GaAs–Al0.875Ga0.125As0.8125Sb0.1875 heterointerface (substrate: GaAs(001)) by HSE06 + SOC → electron barrier from the first layer into the second 0.0547 eV, hole barrier from the first layer into the second 0.152 eV, computed first layer's gap 1.30 eV, computed second layer's gap 1.51 eV
HgxCd1−xS (x = 0.4375)–MgS1−xSex (x = 0.5625) heterointerface (substrate: InP(001)) by HSE06 + SOC → electron barrier from the first layer into the second 1.81 eV, hole barrier from the first layer into the second 0.653 eV, computed first layer's gap 1.27 eV, computed second layer's gap 3.73 eV
In0.875Al0.125P0.875Sb0.125–InAs1−xSbx (x = 0.1875) heterointerface (substrate: InAs(001)) by HSE06 + SOC → electron barrier from the first layer into the second -0.469 eV, hole barrier from the first layer into the second -0.307 eV, computed first layer's gap 0.889 eV, computed second layer's gap 0.112 eV
In0.25Al0.5625Ga0.1875As–GaSb heterointerface (substrate: InAs0.25P0.75(001)) by HSE06 + SOC → electron barrier from the first layer into the second 0.291 eV, hole barrier from the first layer into the second -0.970 eV, computed first layer's gap 1.37 eV, computed second layer's gap 0.694 eV
In0.1875Al0.375Ga0.4375As–Al0.625Ga0.375As0.8125P0.1875 heterointerface (substrate: GaAs(001)) by HSE06 + SOC → electron barrier from the first layer into the second 0.0453 eV, hole barrier from the first layer into the second 0.277 eV, computed first layer's gap 1.60 eV, computed second layer's gap 1.92 eV
Si1−xGex (x = 0.40625)–Si heterointerface (substrate: Ge(001)) by HSE06 + SOC → electron barrier from the first layer into the second -0.341 eV, hole barrier from the first layer into the second 0.195 eV, computed first layer's gap 0.614 eV, computed second layer's gap 0.469 eV
In0.4375Ga0.5625As0.5Sb0.5–In0.9375Al0.0625As0.8125Sb0.1875 heterointerface (substrate: GaSb(110)) by HSE06 + SOC → electron barrier from the first layer into the second -0.197 eV, hole barrier from the first layer into the second 0.212 eV, computed first layer's gap 0.252 eV, computed second layer's gap 0.266 eV
Si1−xGex (x = 0.71875)–Ge heterointerface (substrate: Ge(110)) by HSE06 + SOC → electron barrier from the first layer into the second 0.0273 eV, hole barrier from the first layer into the second -0.189 eV, computed first layer's gap 0.878 eV, computed second layer's gap 0.716 eV
In0.1875Ga0.8125As/In0.1875Al0.3125Ga0.5As on GaAs(110) by HSE06 + SOC → electron barrier from the first layer into the second 0.334 eV, hole barrier from the first layer into the second 0.174 eV, computed first layer's gap 1.06 eV, computed second layer's gap 1.56 eV
AlxGa1−xN (x = 0.4375)–GaN heterointerface (substrate: GaN(0001)) by HSE06 + SOC → electron barrier from the first layer into the second -0.494 eV, computed first layer's gap 4.00 eV, computed second layer's gap 3.22 eV
PbTiO3–KNbO3 heterointerface (substrate: K0.5Na0.5TaO3(001)) by a dielectric-dependent hybrid + SOC (remark: this method failed a lab check: barrier for electrons) → electron barrier from the first layer into the second -0.531 eV
GaAs1−xSbx (x = 0.625)–In0.4375Al0.375Ga0.1875As0.75Sb0.25 heterointerface (substrate: GaAs0.375Sb0.625(001)) by HSE06 + SOC → electron barrier from the first layer into the second -0.0510 eV, hole barrier from the first layer into the second 0.325 eV, computed first layer's gap 0.616 eV, computed second layer's gap 0.891 eV